{"formula": "tetragonal-phase (P4mm) PbTiO3(001) with SrO-terminated SrRuO3(001) top and bottom contacts shorted together", "case": "17 cation planes thick, ending in TiO2, cubic perovskite SrRuO3 strained to fit the film, abrupt single-domain model, with Hf in place of all the outermost cations at its top interface", "xc": "r2SCAN+rVV10", "remark": "not checked against measurements", "energy difference between the polarities (polarized up minus down) [J/m²]": 0.37}
{"formula": "tetragonal P4mm PbTiO3(001) ferroelectric capacitor with Pt(001) electrodes under short-circuit boundary conditions", "case": "17 cation planes thick, ending in PbO, fcc Pt strained to fit the film, abrupt single-domain model, with Ca in place of all the outermost cations at its top interface", "xc": "LDA on r2SCAN+rVV10 geometries", "remark": "not checked against measurements", "energy difference between the polarities (polarized up minus down) [J/m²]": 0.54}
{"formula": "ferroelectric o-phase (Pca21) Hf0.5Zr0.5O2 (001) layer between two grounded W (110) contacts", "case": "8 cation planes thick, ordered alloy, bcc W strained to fit the film, abrupt single-domain model, polarization counted from cubic fluorite, with 1 O added for each outermost cation at its top interface", "xc": "PBEsol with a finer k-mesh on r2SCAN+rVV10 geometries", "remark": "not checked against measurements", "energy difference between the polarities (polarized up minus down) [J/m²]": -0.04}
{"formula": "a shorted capacitor of polar (Pca21) Hf0.5Zr0.5O2 (001) between Mo(110) electrodes", "case": "8 cation planes thick, ordered alloy, bcc Mo strained to fit the film, abrupt single-domain model, polarization counted from cubic fluorite, with 1/2 O added for each outermost cation at its top interface", "xc": "PBEsol with a finer k-mesh on r2SCAN+rVV10 geometries", "remark": "not checked against measurements", "energy difference between the polarities (polarized up minus down) [J/m²]": -0.14}
{"formula": "a shorted capacitor of polar (Pca21) Hf0.5Zr0.5O2 (001) between Ti-ended TiN(111) electrodes", "case": "8 cation planes thick, ordered alloy, rock-salt TiN strained to fit the film, abrupt single-domain model, polarization counted from cubic fluorite, with Ti in place of all the outermost cations at its top interface", "xc": "PBEsol with a finer k-mesh on r2SCAN+rVV10 geometries", "remark": "not checked against measurements", "energy difference between the polarities (polarized up minus down) [J/m²]": -0.24}
{"formula": "zero-bias junction of w-Al0.67Sc0.33N(0001) with Ti-terminated TiN(111) on both sides", "case": "8 cation planes thick, ordered alloy with zigzag chains of the rarer cation, rock-salt TiN strained to fit the film, single domain, with 1/3 N added for each outermost cation at its top interface", "xc": "PBEsol on r2SCAN+rVV10 geometries", "remark": "not checked against measurements; the electrode is strained by up to 5.6%; an interface reacted", "energy difference between the polarities (polarized up minus down) [J/m²]": -0.59}